PBEsol run on tetragonal Rb2CaF2I2 [I4/mmm] finished: c13 = 5.73 GPa, c33 = 26.31 GPa, c44 = 8.04 GPa, polycrystalline Poisson's ratio ν (Hill average) = 0.236, longitudinal acoustic velocity (polycrystalline average) = 2.994 km/s, transverse acoustic velocity vT in polycrystalline form = 1.760 km/s
r2SCAN run on tetragonal Ni2CuSn [P4/mmm] finished: c13 = 143.2 GPa, c33 = 217.1 GPa, c44 = 87.98 GPa, polycrystalline Poisson's ratio ν (Hill average) = 0.326, longitudinal acoustic velocity (polycrystalline average) = 5.155 km/s, transverse acoustic velocity vT in polycrystalline form = 2.621 km/s
PBEsol run on tetragonal Ti2CoAl5 [P4/mmm] finished: c13 = 83.71 GPa, c33 = 212.6 GPa, c44 = 101.6 GPa, maximum site-projected spin moment = 0.803 Bohr magnetons, magnetocrystalline anisotropy K per atom (K > 0 for an easy axis) = 0.006 meV per atom, MAE density (easy axis if positive) = 0.062 MJ/m³
r2SCAN run on V2PdAg [P4/mmm] finished: c13 = 131.8 GPa, c33 = 274.7 GPa, c44 = 105.6 GPa, polycrystalline Poisson's ratio ν (Hill average) = 0.319
LDA run on CsHI2 [I4/mcm] finished: c13 = 10.14 GPa, c33 = 13.81 GPa, c44 = 3.99 GPa, polycrystalline Poisson's ratio ν (Hill average) = 0.339, longitudinal acoustic velocity (polycrystalline average) = 2.113 km/s, transverse acoustic velocity vT in polycrystalline form = 1.042 km/s
r2SCAN run on KGaPbS4 [I-4], on the lattice of KGaSnS4 finished: c13 = 14.95 GPa, c33 = 24.22 GPa, c44 = 8.35 GPa, polycrystalline Poisson's ratio ν (Hill average) = 0.311, longitudinal acoustic velocity (polycrystalline average) = 3.024 km/s, transverse acoustic velocity vT in polycrystalline form = 1.583 km/s
r2SCAN run on trigonal Mn3Fe2Ni [P3m1] finished: c13 = 32.14 GPa, c33 = 267.2 GPa, c44 = 38.06 GPa, maximum site-projected spin moment = 3.742 Bohr magnetons, polycrystalline Poisson's ratio ν (Hill average) = 0.331, longitudinal acoustic velocity (polycrystalline average) = 4.691 km/s
PBEsol run on rhombohedral RbAuF6 [R-3] finished: c13 = 6.45 GPa, c33 = 35.04 GPa, c44 = 4.79 GPa, polycrystalline Poisson's ratio ν (Hill average) = 0.283, longitudinal acoustic velocity (polycrystalline average) = 2.213 km/s, transverse acoustic velocity vT in polycrystalline form = 1.216 km/s
r2SCAN run on tetragonal Au3Ag [I4/mmm] finished: c13 = 129.9 GPa, c33 = 159.9 GPa, c44 = 35.13 GPa, polycrystalline Poisson's ratio ν (Hill average) = 0.416, longitudinal acoustic velocity (polycrystalline average) = 3.224 km/s, transverse acoustic velocity vT in polycrystalline form = 1.221 km/s
BEEF-vdW run on trigonal PdTl2F6 [P-3m1] finished: c13 = 9.83 GPa, c33 = 21.70 GPa, c44 = 3.80 GPa, polycrystalline Poisson's ratio ν (Hill average) = 0.356, longitudinal acoustic velocity (polycrystalline average) = 1.969 km/s, transverse acoustic velocity vT in polycrystalline form = 0.930 km/s
r2SCAN run on rhombohedral CdMg2S2Se [R3m] finished: c13 = 38.55 GPa, c33 = 95.07 GPa, c44 = 15.98 GPa, polycrystalline Poisson's ratio ν (Hill average) = 0.352, longitudinal acoustic velocity (polycrystalline average) = 4.877 km/s, transverse acoustic velocity vT in polycrystalline form = 2.332 km/s
r2SCAN run on tetragonal Ta2CrRu [P4/mmm] finished: c13 = 146.2 GPa, c33 = 474.4 GPa, c44 = 83.33 GPa, polycrystalline Poisson's ratio ν (Hill average) = 0.311, longitudinal acoustic velocity (polycrystalline average) = 5.359 km/s, transverse acoustic velocity vT in polycrystalline form = 2.808 km/s
PBEsol+D3(BJ)-ATM run on hexagonal UPd2Al3 [P6/mmm] (remark: not the ground state) finished: c13 = 90.21 GPa, c33 = 286.3 GPa, c44 = 84.71 GPa, maximum site-projected spin moment = 1.891 Bohr magnetons, polycrystalline Poisson's ratio ν (Hill average) = 0.271, longitudinal acoustic velocity (polycrystalline average) = 5.292 km/s [measured: ordered moment 0.85 μB (hexagonal, for U)]
PBEsol run on CuAu-type NbIr finished: c13 = 216.2 GPa, c33 = 468.1 GPa, c44 = 149.1 GPa, polycrystalline Poisson's ratio ν (Hill average) = 0.319, longitudinal acoustic velocity (polycrystalline average) = 5.384 km/s, transverse acoustic velocity vT in polycrystalline form = 2.776 km/s
PBEsol run on Na3LuCl6 [R-3] finished: c13 = 17.97 GPa, c33 = 38.08 GPa, c44 = 12.40 GPa, polycrystalline Poisson's ratio ν (Hill average) = 0.309, longitudinal acoustic velocity (polycrystalline average) = 3.486 km/s, transverse acoustic velocity vT in polycrystalline form = 1.833 km/s
r2SCAN run on tetragonal CuGa3As2Se2 [P-4m2] finished: c13 = 53.39 GPa, c33 = 103.8 GPa, c44 = 49.23 GPa, polycrystalline Poisson's ratio ν (Hill average) = 0.270, longitudinal acoustic velocity (polycrystalline average) = 4.756 km/s, transverse acoustic velocity vT in polycrystalline form = 2.671 km/s